r2SCAN+rVV10 predicts that the clean Ru(0001) surface after uptake of 7.9 Br atoms/nm² (periodic surface cell, 0.76 nm² in area) (remark: from a provisional projection) has a pre-modification mean ICOHP of the Ru-Ru back bonds that survive, at surface Ru that becomes bonded to 1 added Br of -1.57 eV and a mean ICOHP of the intact Ru–Ru back bonds after modification, for surface Ru bonded to 1 added Br of -1.52 eV.
r2SCAN+rVV10 gives N-covered RuAl(110) at a coverage of 8.0 N atoms/nm², starting from the clean surface (periodic surface cell, 1.00 nm² in area) (remark: from a provisional projection; r2SCAN+rVV10's magnetism here may be an artefact; this coverage is unstable against its neighbours, or a lower structure was missed) a back-bond strength as mean ICOHP before modification, Al–Ru bonds that stay intact at surface Al bonding to 2 added N of -1.89 eV and an ICOHP_avg,after of retained Al–Ru back bonds for surface Al coordinated by 2 added N of -1.35 eV.